Simulation summary

HSE06 hybrid DFT gives nitrogen on the oxygen site near the Al$_2$O$_3$/Al$_{0.25}$Ga$_{0.75}$N(0001) interface (Ga-face (0001) Al$_{0.25}$Ga$_{0.75}$N/a-Al$_2$O$_3$ interface 1, site 2.8 Å into the Al$_2$O$_3$, bonded to 4 Al) (remark: one site in one model; its depth differs with its charge) a net spin polarization N↑ − N↓ in charge state +1 of 0.00 μB, a shortest bond length of the N atom, to O, charge state +1 of 1.437 angstrom and an IAO charge of the N atom, charge state +1 of -0.65 e.
B3LYP-D4/C-PCM predicts that the third transition state of the Ga-P cleavage reaction in the aqueous etching of GaP by H$_3$PO$_4$ (modeled with the Ga(OH)$_2$(H$_2$O)-PH$_2$ cluster) (1 further explicit water, etchant at 1 mol/L, a path on which the metal first binds the new group; at this point: Ga-P breaks) has a r(Ga–P_leaving) of 3.228 angstrom and a magnitude of the imaginary frequency ν‡ of 59 cm^-1.
HSE06 on r2SCAN geometries predicts that an O atom (bonded to 1 Ga and 3 Zn; 3.82 Å from the defect) at an O vacancy (charge 0; the missing O was bonded to 1 Ga and 2 Zn; nearest metals Ga at 1.5 Å, Zn at 1.6 Å, Zn at 2.5 Å, Ga at 3.2 Å and Ga at 3.5 Å) in non-crystalline Ga-Zn oxide of metal composition Ga:Zn = 5:1 (remark: such values missed their lab check; a learned potential made the glass) has a ¹⁷O quadrupolar coupling constant C_Q of 2.67 MHz.
rev-vdW-DF2 gives solid Eu(C4H14NSi2)3(thf)2 (C4H14NSi2 has SMILES C[SiH](C)[N-][SiH](C)C) (molecular solid crystallizing in P21/c, primitive cell containing 4 formula units) (remark: this method missed its lab check on differences between like compounds; this functional's sublimation energies depend on the pseudopotentials) a static-lattice sublimation energy of 172.4 kJ/mol, a ΔH$_{sub}$(298 K) estimated as ΔE$_{static}$ − 2RT of 167.4 kJ/mol, a static sublimation energy without molecular relaxation of 179.1 kJ/mol and an intramolecular energy change on going from the crystal conformation to the relaxed gas-phase conformation of -6.7 kJ/mol.
HSE06 hybrid DFT gives Al-site Bi in α-aluminum(III) oxide (charge +1, spin 1/2, about C3 symmetry, nucleus: O with 4 Al at 1.83 to 2.00 Å, 4.2 Å from the atom with the most spin, mean of 3 alike) (remark: the sign means little, as η is near 1) a ¹⁷O quadrupolar coupling constant C$_Q$ of -2.10 MHz and a nuclear quadrupole coupling asymmetry η of 0.98.
rev-vdW-DF2 gives adsorbed Cl atom on the Al-terminated (110) surface of Al$_3$Ta carrying 17.2 preadsorbed Al per nm² (slab cell with a surface area of 1.4 nm²) a q$_{Bader}$(ads) of -0.89 e, a work function change upon adsorption, ΔΦ of 0.00 eV and a highest-frequency harmonic mode of the adsorbate of 224 cm^-1.
r2SCAN+rVV10 gives a metal–ferroelectric–metal stack (P4mm PbTiO$_3$ (001) film, NiAl (001) electrodes with Ni termination, short-circuited) (film of 16 cation layers, bottom termination TiO$_2$, top termination PbO, CsCl-structure NiAl electrodes matched to the film lattice, ideal abrupt interfaces, single-domain, P directed away from the bottom interface) (remark: not checked against measurements) a ratio of the out-of-plane polarization in the middle of the film to that of the bulk of 93 %.
HISS gives the Si self-interstitial in elemental silicon-I (μ$_{tot}$(q = +1) = 1 μB, μ$_{tot}$(q = 0) = 0 μB, q = +1 in a metastable atomic configuration) (remark: one charge is never the lowest (negative U); one vibration describes it poorly; from an extrapolated curve; such barriers missed their lab check, and real ones can be far lower) a height of the crossing point above the initial-state minimum in the configuration coordinate diagram, electron capture at q = +1 of 0.35 eV and a classical hole capture barrier at charge 0 from the configuration coordinate diagram of 0.07 eV.
rev-vdW-DF2 predicts that an ordered monolayer of the phosphonic acid C11H25O4P (R-PO(OH)2 → RPO3H* + ½ H2, R = 11-hydroxyundecyl) on Ag(111) (clean surface) (packing density 3.97 molecules/nm², 2 per supercell) has a N$_{gauche}$ in the tails of 0 per cell, an average number of molecule–surface bonds of 3 per molecule and a bond length ⟨r(O_mol–Ag_surf)⟩ of 2.38 angstrom.
HSE06 hybrid DFT predicts that Ca on Hf's site next to Ta on Hf's site in monoclinic HfO2 in P21/c (charge 0, spin 1/2, about C1 symmetry) (remark: this charge is never the stable one) has a total spin population on the Ca atoms of 0.01 electrons, a total spin population on the Hf atoms of -0.03 electrons, a total spin population on the O atoms of 1.01 electrons and a total spin population on the Ta atoms of 0.00 electrons.
optB86b-vdW on r2SCAN geometries predicts that Os on Zr's site in ZrSi2 in Cmcm (rich limits set by the pure elements or spontaneous vacancies, ignoring other compounds) (remark: not checked against measurements) has a solution energy of Os under Zr-rich conditions, relative to bulk Os of 3.39 eV and a solution energy of Os under Si-rich conditions, relative to bulk Os of 1.38 eV.
ωB97M-V/C-PCM//B3LYP-D4 predicts that aqueous H$_3$PO$_4$ attack on the Si-O bond of the Si(OH)-O corner site of a Si$_4$O$_6$ cage whose remaining corners carry H (model of SiO$_2$) (with 3 extra explicit water molecules and 1 M etchant, via an associative route) (remark: this method missed its lab check) has a Δ‡G at 25 °C (greatest increase from the reactants or any preceding local minimum) of 60.0 kJ/mol and a log10 of the Eyring rate constant per bond (s⁻¹) at 25 °C and 1 M etchant of 2.3.
PBEsol (partly with r2SCAN force constants) + T-matrix and Boltzmann transport predicts that a substitutional Ba dopant in diamond (carbon) (defect charge -2, concentration 1e20 cm⁻³, carrier-phonon scattering not included) (remark: the same calculation in r2SCAN missed its lab check on dopants that give free carriers; from a small supercell, whose images affect the defect strongly) has a lattice thermal conductivity at 300 K with a boundary scattering length of 20 nm of 58.8 W/mK, a lattice thermal conductivity at 300 K with a boundary scattering length of 100 nm of 146 W/mK and a lattice thermal conductivity at 300 K with a boundary scattering length of 1000 nm of 254 W/mK.
r2SCAN+rVV10 on rescaled rev-vdW-DF2 geometries gives S in place of one Ti atom 4.2 Å below the Si-terminated C49-TiSi2(021) surface (axes a < c < b, S relaxes off the site) (remark: the same calculation in rev-vdW-DF2 missed its lab check on pure metals; the real surface would probably be partly covered by its own adatoms; reference state: metastable, as a structure with a displaced host atom lies lower) an energy of segregation from the corresponding site 4.5 Å deep to this site (negative if favorable) of 0.46 eV.
HISS predicts that O-site P in β-gallium sesquioxide (O sublattice position coordinated by 4 Ga atoms, mean separation 2.01 Å, total spin magnetization 0 μB (charge state +5), 1 μB (charge state +4)) (remark: it has rearranged away from the named sites; the same atoms are lower as another defect; one charge is never the lowest (negative U); an unsure charge correction; this method missed its lab check) has a (+4/+5) charge transition level above the VBM of 3.50 eV and a (+4/+5) charge transition level below the CBM of 1.89 eV.
RPBE on rescaled rev-vdW-DF2 geometries predicts that the TiSi(210) slab with one Sc atom substituted at the Ti site 3.1 Å below its Si/Ti-terminated surface (lattice constants b < c < a) (remark: the same calculation in rev-vdW-DF2 missed its lab check on pure metals) has a formation energy of substitutional Sc on the Ti site (referenced to the elemental solids) of 0.19 eV and an energy of segregation from the corresponding site 5.1 Å deep to this site (negative if favorable) of -0.06 eV.